1. Bi2Sb2Se3Te3 (Pm), sheet, 2 layers: r2SCAN+D3(BJ) (remark: doubtful) electron affinity 4.27 eV
2. AsBr3I3Sb, 2D sheet: r²SCAN (remark: doubtful) electron affinity 3.90 eV
3. BiGe2SbTe5 (R3m), As_{Te} (site 4 of 5), As doping level: 20%: WC computed HOMO-LUMO energy gap ΔEHL 0.000 eV
4. sodium bismuth sulfide(11-20) slab (R-3m), film 8.0 angstroms in thickness: GGA-PBEsol ionization energy 4.77 eV